Calculated properties

crystal; case; functional; remark; core-level C 1s binding-energy shift (relative to C bonded to 3 H and Si in gaseous SiMe2(NMe2)2, after adding the adsorbate-free surface's work function) [eV]
clean NiAl(110) surface; "C atom (bonded to 3 H and Si; one of 2 alike) of intact adsorbed SiMe2(NMe2)2, adsorbate coverage of 1.08 per nm²"; PBEsol ΔSCF on r2SCAN+rVV10 geometries; "not checked against measurements; the hole is probably overscreened in this small cell"; 0.16